Simulation summary

| Formula | Case | Theory | Remark | Result |
|---|---|---|---|---|
| the reaction MoI4* + Al* → MoI3* + AlI* on Mo(110) precovered with 14.3 Al per nm² | 1.12 nm² cell | harmonic transition-state theory on optB88-vdW//rev-vdW-DF2 | the same calculation in rev-vdW-DF2 missed its lab check on clean surfaces' barriers; may be too fast, as any rise to the separated fragments isn't counted | log10 of the forward rate constant in s⁻¹ at 200 °C, per site at unit coverages 6.8; log10 of the forward rate constant in s⁻¹ at 300 °C, per site at unit coverages 7.8; log10 of the forward rate constant in s⁻¹ at 400 °C, per site at unit coverages 8.5 |
| the reaction RuH2(PF3)4* + H* → RuH(PF3)4* + H2* on Al-terminated RuAl(100) precovered with 13.6 H per nm² | 1.61 nm² cell | harmonic transition-state theory on r2SCAN+rVV10//rev-vdW-DF2 | the same calculation in rev-vdW-DF2 missed its lab check on clean surfaces' barriers; an adsorbed state may be short-lived; it may split as it lands; may be too fast, as any rise to the separated fragments isn't counted | log10 of the forward rate constant in s⁻¹ at 200 °C, per site at unit coverages 10.0; log10 of the forward rate constant in s⁻¹ at 300 °C, per site at unit coverages 10.5; log10 of the forward rate constant in s⁻¹ at 400 °C, per site at unit coverages 10.9 |
| NH$_{3}$* → NH$_{2}$* + H* on EtCp-precovered Ru(10$\bar{1}$5) (1.8 EtCp/nm²) | supercell area of 1.69 nm² | harmonic transition-state theory on rev-vdW-DF2 | this method missed its lab check on clean surfaces' barriers | log10 k$_{f}$(200 °C) in s⁻¹ 5.6; log10 k$_{f}$(300 °C) in s⁻¹ 6.8; log10 k$_{f}$(400 °C) in s⁻¹ 7.7; log10 of the reverse rate constant in s⁻¹ at 300 °C, per site at unit coverages -1.1 |
| *CH$_{3}$C(O)O + *O → *CH$_{2}$C(O)O + *OH on Pt(111) | - | harmonic transition-state theory on rev-vdW-DF2 | this method missed its lab check on barriers | log10 of the forward rate constant in s⁻¹ at 200 °C, per site at unit coverages -5.5; log10 of the forward rate constant in s⁻¹ at 300 °C, per site at unit coverages -2.5; log10 of the forward rate constant in s⁻¹ at 400 °C, per site at unit coverages -0.3; log10 of the reverse rate constant in s⁻¹ at 300 °C, per site at unit coverages 3.8 |
| reaction Si2Cl6* → SiCl2SiCl3* + Cl* on Si-terminated IrSi(011) (axes b < a < c) precovered with 3.8 PF3 per nm² | supercell area of 1.57 nm² | harmonic transition-state theory on r2SCAN+rVV10//rev-vdW-DF2 | the same calculation in rev-vdW-DF2 missed its lab check on clean surfaces' barriers; the saddle has no imaginary mode on a rigid slab; the saddle is mainly another motion than the bond's breaking; may be too fast, as any rise to the separated fragments isn't counted | log10 k$_{f}$(200 °C) in s⁻¹ -1.6; log10 k$_{f}$(300 °C) in s⁻¹ 0.8; log10 k$_{f}$(400 °C) in s⁻¹ 2.5; log10 of the unblocked reaction probability per gas-surface encounter at 300 °C (no blocking by the layer) -11.2 |
| reaction Ir(C2H4)2(acac)* + H* → Ir(C2H4)2* + Hacac* on Ir(100) | Hacac: acetylacetone (enol), acac: acetylacetonate | harmonic transition-state theory on r2SCAN+rVV10//rev-vdW-DF2 | the same calculation in rev-vdW-DF2 missed its lab check on barriers; the saddle is only one stage's, and another may be higher; DFT didn't follow the whole path; an earlier saddle may be higher | log10 of the forward rate constant in s⁻¹ at 200 °C, per site at unit coverages 1.8; log10 of the forward rate constant in s⁻¹ at 300 °C, per site at unit coverages 3.7; log10 of the forward rate constant in s⁻¹ at 400 °C, per site at unit coverages 5.1 |
| the reaction Ni(CH3C(CH2)CH3)Cl* → NiCl* + CH3C(CH2)CH3* on Al-terminated NiAl(100) | - | harmonic transition-state theory on rev-vdW-DF2 | this method missed its lab check on barriers; a bond is so stretched that an adsorbate may be little more than its pieces; the barrier may be too low, as DFT didn't follow the whole path | log10 k$_{f}$(200 °C) in s⁻¹ 6.8; log10 k$_{f}$(300 °C) in s⁻¹ 7.9; log10 k$_{f}$(400 °C) in s⁻¹ 8.7 |
| CuI* → Cu* + I* on Al-terminated θ-CuAl$_{2}$(001) with 15.7 Al/nm² preadsorbed | supercell area of 1.46 nm² | harmonic transition-state theory on r2SCAN+rVV10//rev-vdW-DF2 | the same calculation in rev-vdW-DF2 missed its lab check on clean surfaces' barriers; the surface itself rearranges; it may split as it lands | log10 k$_{f}$(200 °C) in s⁻¹ 11.6; log10 k$_{f}$(300 °C) in s⁻¹ 11.7; log10 k$_{f}$(400 °C) in s⁻¹ 11.8 |